First-principles data

AuCu2Mg (space group I-4m2, tetragonal) by EAM (force field) -> second-order elastic constant C11 125.0 GPa, second-order elastic constant C12 136.8 GPa, second-order elastic constant C13 106.0 GPa, second-order elastic constant C33 153.9 GPa, second-order elastic constant C44 37.71 GPa
LaCoSn6 (space group P4/mmm, tetragonal) by PET-OMat-S (machine-learned potential) (remark: doubtful: the cell is unstable against strain in DFT) -> second-order elastic constant C11 65.09 GPa, second-order elastic constant C12 59.35 GPa, second-order elastic constant C13 38.32 GPa, second-order elastic constant C33 98.44 GPa, second-order elastic constant C44 -5.12 GPa
Co2Ru2GeSi (space group P4mm, tetragonal), on the lattice of Co2Ni2GeSi by SevenNet-l3i5 (machine-learned potential) -> second-order elastic constant C11 199.7 GPa, second-order elastic constant C12 298.2 GPa, second-order elastic constant C13 310.4 GPa, second-order elastic constant C33 534.6 GPa, second-order elastic constant C44 -270.1 GPa
NbCo4Ge5 (space group P4/mmm, tetragonal) by PET-OMat-S (machine-learned potential) -> second-order elastic constant C11 160.3 GPa, second-order elastic constant C12 154.5 GPa, second-order elastic constant C13 125.7 GPa, second-order elastic constant C33 170.1 GPa, second-order elastic constant C44 18.07 GPa
SrPb2N2 (space group P-3m1, trigonal), on the lattice of SrCa2N2 by DFT-PBEsol -> second-order elastic constant C11 108.7 GPa, second-order elastic constant C12 62.21 GPa, second-order elastic constant C13 121.2 GPa, second-order elastic constant C33 103.8 GPa, second-order elastic constant C44 46.18 GPa
InAl3NAs3 (space group P3m1, trigonal) by DFT-PBEsol (remark: doubtful: the cell is unstable against strain in DFT) -> second-order elastic constant C11 65.61 GPa, second-order elastic constant C12 102.5 GPa, second-order elastic constant C13 49.31 GPa, second-order elastic constant C33 161.3 GPa, second-order elastic constant C44 27.55 GPa
Rb3TaTe4 (space group I-43m, cubic) by DFT-PBEsol -> second-order elastic constant C11 26.89 GPa, second-order elastic constant C12 4.76 GPa, second-order elastic constant C44 -2.93 GPa
Nb2Ti4Cu3 (space group P-3m1) by SevenNet-l3i5 (machine-learned potential) -> second-order elastic constant C11 158.3 GPa, second-order elastic constant C12 95.90 GPa, second-order elastic constant C13 63.01 GPa, second-order elastic constant C33 219.5 GPa, second-order elastic constant C44 2.35 GPa
Sn3NbN (space group Pm-3m, cubic) by PET-OMat-S (machine-learned potential) -> second-order elastic constant C11 83.83 GPa, second-order elastic constant C12 84.16 GPa, second-order elastic constant C44 11.04 GPa
BaMn2O8 (space group P-3m1, trigonal) by PET-OMat-S+D3(BJ) (machine-learned potential) -> second-order elastic constant C11 44.49 GPa, second-order elastic constant C12 24.57 GPa, second-order elastic constant C13 19.40 GPa, second-order elastic constant C33 19.45 GPa, second-order elastic constant C44 -24.46 GPa
PtAl3 (space group P63/mmc) by DFT-PBEsol (remark: doubtful: the cell is unstable against strain in DFT) -> second-order elastic constant C11 69.10 GPa, second-order elastic constant C12 226.8 GPa, second-order elastic constant C13 73.53 GPa, second-order elastic constant C33 288.5 GPa, second-order elastic constant C44 41.85 GPa
KBiSe2 (space group P4/mbm, tetragonal) by SevenNet-0 (machine-learned potential) -> second-order elastic constant C11 28.58 GPa, second-order elastic constant C12 6.32 GPa, second-order elastic constant C13 3.87 GPa, second-order elastic constant C33 62.26 GPa, second-order elastic constant C44 -4.29 GPa